Calculated properties

We ran harmonic transition-state theory on RPBE//rev-vdW-DF2 on the surface step TaBr_ads → Ta_ads + Br_ads on Al3Ta(110) (Al-terminated) with 9.3 C per nm² preadsorbed (slab area 1.4 × 10⁻¹⁴ cm² per cell) (remark: the surface itself rearranges; an adsorbed state may be short-lived; the layer has a lower arrangement that the search missed; the search may have missed a lower arrangement of the layer; may include a further rebuilding of the surface) and found that its decadic logarithm of the forward rate coefficient in s⁻¹ at 200 °C is -2.0, its decadic logarithm of the forward rate coefficient in s⁻¹ at 300 °C is 0.5 and its decadic logarithm of the forward rate coefficient in s⁻¹ at 400 °C is 2.3.
When the reaction WOCl4* → WOCl3* + Cl* on Si-terminated tetragonal WSi2(112) precovered with 5.6 I per nm² (1.24 nm² cell) is calculated with harmonic transition-state theory on RPBE//rev-vdW-DF2 (remark: the surface itself rearranges; the layer rearranges into a higher form than its reference, and a lower one may exist; the layer has a lower arrangement that the search missed; the barrier may be too high, as the path starts above the reactants' lowest state; the saddle has no imaginary mode on a rigid slab; may include a further rebuilding of the surface; may be too fast, as any rise to the separated fragments isn't counted; the reactant is unbound in this method, so this means little), the decadic logarithm of the forward rate coefficient in s⁻¹ at 200 °C is 2.0, the decadic logarithm of the forward rate coefficient in s⁻¹ at 300 °C is 3.7 and the decadic logarithm of the forward rate coefficient in s⁻¹ at 400 °C is 5.0.
When the surface dissociation step SiF2CH3* + * → SiFCH3* + F* on Si/Ti-terminated Ti5Si3(0001) is calculated with harmonic transition-state theory on optB88-vdW//rev-vdW-DF2 (remark: the same calculation in rev-vdW-DF2 missed its lab check on barriers; the program warned about an electronic state), the decadic logarithm of the forward rate coefficient in s⁻¹ at 200 °C is 0.4, the decadic logarithm of the forward rate coefficient in s⁻¹ at 300 °C is 2.6, the decadic logarithm of the forward rate coefficient in s⁻¹ at 400 °C is 4.1 and the log10 of the backward rate constant in site⁻¹ s⁻¹ at 300 °C and unit coverages is -3.4.
When CH3CCHC(CH3)O* dissociating to CH3C(O)CHCCH2* + H* on Al/Cu-terminated η2-CuAl(001) (b < c < a) is calculated with harmonic transition-state theory on optB88-vdW//rev-vdW-DF2 (remark: the same calculation in rev-vdW-DF2 missed its lab check on barriers), the decadic logarithm of the forward rate coefficient in s⁻¹ at 200 °C is 8.3, the decadic logarithm of the forward rate coefficient in s⁻¹ at 300 °C is 9.1, the decadic logarithm of the forward rate coefficient in s⁻¹ at 400 °C is 9.7 and the log10 of the backward rate constant in site⁻¹ s⁻¹ at 300 °C and unit coverages is 7.4.
When the reaction Ni(CH3CH(CH2)CH3)Cl* → Ni(CH3C(CH2)CH3)Cl* + H* on Al-terminated NiAl(100) is calculated with harmonic transition-state theory on RPBE//rev-vdW-DF2 (remark: the barrier may be too low, as DFT didn't follow the whole path), the decadic logarithm of the forward rate coefficient in s⁻¹ at 200 °C is 9.5, the decadic logarithm of the forward rate coefficient in s⁻¹ at 300 °C is 10.1 and the decadic logarithm of the forward rate coefficient in s⁻¹ at 400 °C is 10.5.
When the elementary step HCOOH* → CHOH* + O* on C6H6-covered Mo(110) with 1.7 preadsorbed C6H6 per nm² (slab area 1.75 × 10⁻¹⁴ cm² per cell) is calculated with harmonic transition-state theory on optB88-vdW//rev-vdW-DF2 (remark: the same calculation in rev-vdW-DF2 missed its lab check on clean surfaces' barriers; the barrier may be too high, as the path starts above the reactants' lowest state), the decadic logarithm of the forward rate coefficient in s⁻¹ at 200 °C is 9.0, the decadic logarithm of the forward rate coefficient in s⁻¹ at 300 °C is 9.8, the decadic logarithm of the forward rate coefficient in s⁻¹ at 400 °C is 10.4 and the log10 of the backward rate constant in site⁻¹ s⁻¹ at 300 °C and unit coverages is -0.3.
We ran harmonic transition-state theory on r2SCAN+rVV10//rev-vdW-DF2 on the elementary step CH3CH2I* → CH2CH2I* + H* on CH2CHCH2-covered Ir(111) with 2.9 preadsorbed CH2CHCH2 per nm² (slab area 1.03 × 10⁻¹⁴ cm² per cell) (remark: the same calculation in rev-vdW-DF2 missed its lab check on clean surfaces' barriers; the layer rearranges into a higher form than its reference, and a lower one may exist; further bonds break past the saddle) and found that its decadic logarithm of the forward rate coefficient in s⁻¹ at 200 °C is 10.2, its decadic logarithm of the forward rate coefficient in s⁻¹ at 300 °C is 10.7, its decadic logarithm of the forward rate coefficient in s⁻¹ at 400 °C is 11.0 and its log10 of the backward rate constant in site⁻¹ s⁻¹ at 300 °C and unit coverages is 10.0.
When SiH(CH3)3* → Si(CH3)3* + H* on Ru(0001) precovered with 11.8 F/nm² (slab area 1.02 × 10⁻¹⁴ cm² per cell) is calculated with harmonic transition-state theory on RPBE//rev-vdW-DF2 (remark: the barrier may be too high, as the path starts above the reactants' lowest state; may be too fast, as any rise to the separated fragments isn't counted; the reactant is unbound in this method, so this means little), the decadic logarithm of the forward rate coefficient in s⁻¹ at 200 °C is -4.6, the decadic logarithm of the forward rate coefficient in s⁻¹ at 300 °C is -1.5 and the decadic logarithm of the forward rate coefficient in s⁻¹ at 400 °C is 0.6.
When the AlF2I* → AlF2* + I* step on Al-terminated D0₂₃-ZrAl3(110) is calculated with harmonic transition-state theory on optB88-vdW//rev-vdW-DF2 (remark: the same calculation in rev-vdW-DF2 missed its lab check on barriers), the decadic logarithm of the forward rate coefficient in s⁻¹ at 200 °C is 11.8, the decadic logarithm of the forward rate coefficient in s⁻¹ at 300 °C is 11.9, the decadic logarithm of the forward rate coefficient in s⁻¹ at 400 °C is 12.1, the log10 of the backward rate constant in site⁻¹ s⁻¹ at 300 °C and unit coverages is 11.4 and the log10 of the reaction probability per gas-surface collision at 300 °C is 0.0.
When the reaction H2* → 2 H* on Si-terminated NiSi2(111) precovered with 9.5 Cl per nm² (1.15 nm² cell) is calculated with harmonic transition-state theory on RPBE//rev-vdW-DF2 (remark: the surface itself rearranges; DFT didn't follow the whole path), the decadic logarithm of the forward rate coefficient in s⁻¹ at 200 °C is -2.9, the decadic logarithm of the forward rate coefficient in s⁻¹ at 300 °C is -0.7, the decadic logarithm of the forward rate coefficient in s⁻¹ at 400 °C is 0.9, the log10 of the backward rate constant in site⁻¹ s⁻¹ at 300 °C and unit coverages is 3.7 and the log₁₀ of the reaction probability per gas-surface collision at 300 °C, without blocking by the layer is -13.0.
We ran harmonic transition-state theory on r2SCAN+rVV10//rev-vdW-DF2 on the reaction Rh(acac)(CO)2* + O* → Rh(CO)2* + CH3C(O)2CHC(CH3)O* on Rh(211) precovered with 7.9 O per nm² (1.78 nm² cell, acac: acetylacetonate) (remark: the same calculation in rev-vdW-DF2 missed its lab check on clean surfaces' barriers; the surface itself rearranges; the layer rearranges into a higher form than its reference, and a lower one may exist; the barrier may be too low, as DFT didn't follow the whole path; DFT didn't follow the whole path; the slab's lower magnetic state isn't used; may be too fast, as any rise to the separated fragments isn't counted) and found that its log₁₀(k1/s⁻¹), forward step, per site with θ = 1 for each adsorbed reactant, T = 200 °C is 1.1, its log₁₀(k1/s⁻¹), forward step, per site with θ = 1 for each adsorbed reactant, T = 300 °C is 2.9 and its log₁₀(k1/s⁻¹), forward step, per site with θ = 1 for each adsorbed reactant, T = 400 °C is 4.2.
When the reaction AlF3* → AlF2* + F* on Al-terminated Ni2Al3(10-11) is calculated with harmonic transition-state theory on rev-vdW-DF2 (remark: this method missed its lab check on barriers), the decadic logarithm of the forward rate coefficient in s⁻¹ at 200 °C is 5.0, the decadic logarithm of the forward rate coefficient in s⁻¹ at 300 °C is 6.4, the decadic logarithm of the forward rate coefficient in s⁻¹ at 400 °C is 7.5, the log10 of the backward rate constant in site⁻¹ s⁻¹ at 300 °C and unit coverages is 9.1 and the log10 of the reaction probability per gas-surface collision at 300 °C is 0.0.
When the reaction TiCpCl3* → TiCl3* + (Cp)* on Si-terminated C54-TiSi2(111) precovered with 17.6 Ti per nm² (slab area 1.36 × 10⁻¹⁴ cm² per cell) is calculated with harmonic transition-state theory on RPBE//rev-vdW-DF2 (remark: the program warned about an electronic state; an adsorbed state may be short-lived; it may split as it lands; DFT didn't follow the whole path; may be too fast, as any rise to the separated fragments isn't counted), the decadic logarithm of the forward rate coefficient in s⁻¹ at 200 °C is 4.2, the decadic logarithm of the forward rate coefficient in s⁻¹ at 300 °C is 5.7 and the decadic logarithm of the forward rate coefficient in s⁻¹ at 400 °C is 6.8.
When the reaction Ni(CH2CHCH2)2* → Ni(CH2CHCH2)(CH2CHCH)* + H* on Ni-terminated δ-Ni2Si(100) (axes b < a < c) precovered with 7.6 H per nm² (slab area 1.05 × 10⁻¹⁴ cm² per cell) is calculated with harmonic transition-state theory on r2SCAN+rVV10//rev-vdW-DF2 (remark: the same calculation in rev-vdW-DF2 missed its lab check on clean surfaces' barriers; the layer rearranges into a higher form than its reference, and a lower one may exist; may be too fast, as any rise to the separated fragments isn't counted), the decadic logarithm of the forward rate coefficient in s⁻¹ at 200 °C is 5.5, the decadic logarithm of the forward rate coefficient in s⁻¹ at 300 °C is 6.7, the decadic logarithm of the forward rate coefficient in s⁻¹ at 400 °C is 7.6 and the log₁₀ of the reaction probability per gas-surface collision at 300 °C, without blocking by the layer is 0.0.
We ran harmonic transition-state theory on r2SCAN+rVV10//rev-vdW-DF2 on the reaction HCl* → Cl* + H* on Si-terminated MnP-type RhSi(011) (axes b < a < c) precovered with 8.8 Cl per nm² (slab area 1.58 × 10⁻¹⁴ cm² per cell) (remark: the same calculation in rev-vdW-DF2 missed its lab check on clean surfaces' barriers; the saddle has no imaginary mode on a rigid slab) and found that its decadic logarithm of the forward rate coefficient in s⁻¹ at 200 °C is 7.5, its decadic logarithm of the forward rate coefficient in s⁻¹ at 300 °C is 8.4, its decadic logarithm of the forward rate coefficient in s⁻¹ at 400 °C is 9.0 and its log10 of the backward rate constant in site⁻¹ s⁻¹ at 300 °C and unit coverages is 2.4.
We ran harmonic transition-state theory on RPBE//rev-vdW-DF2 on the reaction CH2C(CH)CH* → CH2CCH* + CH* on Al/Ru-terminated RuAl(110) and found that its decadic logarithm of the forward rate coefficient in s⁻¹ at 200 °C is 10.5, its decadic logarithm of the forward rate coefficient in s⁻¹ at 300 °C is 11.0, its decadic logarithm of the forward rate coefficient in s⁻¹ at 400 °C is 11.3 and its log10 of the backward rate constant in site⁻¹ s⁻¹ at 300 °C and unit coverages is 3.2.
When the elementary step SiHF3* + * → SiHF2* + F* on Mo5Si3(110) with Si termination is calculated with harmonic transition-state theory on optB88-vdW//rev-vdW-DF2 (remark: the same calculation in rev-vdW-DF2 missed its lab check on barriers), the decadic logarithm of the forward rate coefficient in s⁻¹ at 200 °C is 1.7, the decadic logarithm of the forward rate coefficient in s⁻¹ at 300 °C is 3.4, the decadic logarithm of the forward rate coefficient in s⁻¹ at 400 °C is 4.6, the log10 of the backward rate constant in site⁻¹ s⁻¹ at 300 °C and unit coverages is -1.8 and the log10 of the reaction probability per gas-surface collision at 300 °C is -9.4.
When the reaction Co(CH2CCH2)(CO)* → Co(CO)* + CH2CCH2* on Co(0001) is calculated with harmonic transition-state theory on optB88-vdW//rev-vdW-DF2 (remark: the same calculation in rev-vdW-DF2 missed its lab check on barriers; the saddle has no imaginary mode on a rigid slab), the decadic logarithm of the forward rate coefficient in s⁻¹ at 200 °C is 6.7, the decadic logarithm of the forward rate coefficient in s⁻¹ at 300 °C is 7.9 and the decadic logarithm of the forward rate coefficient in s⁻¹ at 400 °C is 8.7.
We ran harmonic transition-state theory on r2SCAN+rVV10//rev-vdW-DF2 on surface Si3H8 splitting into SiH3SiH2 and SiH3, all adsorbed, on Ni/Si-terminated NiSi(111) precovered with 1.9 C5H5 (Cp) per nm² (slab area 1.54 × 10⁻¹⁴ cm² per cell) (remark: the same calculation in rev-vdW-DF2 missed its lab check on clean surfaces' barriers) and found that its decadic logarithm of the forward rate coefficient in s⁻¹ at 200 °C is 4.7, its decadic logarithm of the forward rate coefficient in s⁻¹ at 300 °C is 5.8, its decadic logarithm of the forward rate coefficient in s⁻¹ at 400 °C is 6.6, its log10 of the backward rate constant in site⁻¹ s⁻¹ at 300 °C and unit coverages is -8.6 and its log₁₀ of the reaction probability per gas-surface collision at 300 °C, without blocking by the layer is -6.1.
We ran harmonic transition-state theory on rev-vdW-DF2 on the reaction HfBr* + H* → Hf* + HBr* on Si-terminated HfSi(210) (axes b < c < a) (remark: this method missed its lab check on barriers; no saddle, and the path may rise further) and found that its log₁₀(k1/s⁻¹), forward step, per site with θ = 1 for each adsorbed reactant, T = 200 °C is -13.9, its log₁₀(k1/s⁻¹), forward step, per site with θ = 1 for each adsorbed reactant, T = 300 °C is -8.9, its log₁₀(k1/s⁻¹), forward step, per site with θ = 1 for each adsorbed reactant, T = 400 °C is -5.4 and its log10 of the backward rate constant in site⁻¹ s⁻¹ at 300 °C and unit coverages is 11.8.
We ran harmonic transition-state theory on optB88-vdW//rev-vdW-DF2 on the elementary step CCHCHCHC* → CHCHCHC* + C* on the Al/Cu-terminated (101) surface of θ-CuAl2 (remark: the same calculation in rev-vdW-DF2 missed its lab check on barriers; the surface itself rearranges) and found that its decadic logarithm of the forward rate coefficient in s⁻¹ at 200 °C is 1.1, its decadic logarithm of the forward rate coefficient in s⁻¹ at 300 °C is 3.2, its decadic logarithm of the forward rate coefficient in s⁻¹ at 400 °C is 4.8 and its log10 of the backward rate constant in site⁻¹ s⁻¹ at 300 °C and unit coverages is 6.8.
When the reaction HfH(NH)Cl* → HfHCl* + NH* on Hf/N-terminated HfN(100) is calculated with harmonic transition-state theory on RPBE//rev-vdW-DF2, the decadic logarithm of the forward rate coefficient in s⁻¹ at 200 °C is -11.8, the decadic logarithm of the forward rate coefficient in s⁻¹ at 300 °C is -7.4, the decadic logarithm of the forward rate coefficient in s⁻¹ at 400 °C is -4.4 and the log10 of the backward rate constant in site⁻¹ s⁻¹ at 300 °C and unit coverages is 6.5.
We ran harmonic transition-state theory on r2SCAN+rVV10//rev-vdW-DF2 on the reaction SiBrCl2* → SiCl2* + Br* on Si-terminated ZrSi2(021) (axes c < a < b) (remark: the same calculation in rev-vdW-DF2 missed its lab check on barriers) and found that its decadic logarithm of the forward rate coefficient in s⁻¹ at 200 °C is 8.6, its decadic logarithm of the forward rate coefficient in s⁻¹ at 300 °C is 9.3, its decadic logarithm of the forward rate coefficient in s⁻¹ at 400 °C is 9.8 and its log10 of the backward rate constant in site⁻¹ s⁻¹ at 300 °C and unit coverages is 1.8.
When the reaction Ti(CH3)Cl3* → TiCl3* + CH3* on Al-terminated γ-TiAl(110) precovered with 6.6 C2H5 per nm² (slab area 1.37 × 10⁻¹⁴ cm² per cell) is calculated with harmonic transition-state theory on r2SCAN+rVV10//rev-vdW-DF2 (remark: the same calculation in rev-vdW-DF2 missed its lab check on clean surfaces' barriers; the surface itself rearranges; an adsorbed state may be short-lived; the barrier may be far too high, as the path may not begin at the reactant's lowest pose; the energy of spin polarization is rev-vdW-DF2's; the layer rearranges into a higher form than its reference, and a lower one may exist; may include a further rebuilding of the surface; the slab's lower magnetic state isn't used; may be too fast, as any rise to the separated fragments isn't counted), the decadic logarithm of the forward rate coefficient in s⁻¹ at 200 °C is -21.7, the decadic logarithm of the forward rate coefficient in s⁻¹ at 300 °C is -16.3 and the decadic logarithm of the forward rate coefficient in s⁻¹ at 400 °C is -12.5.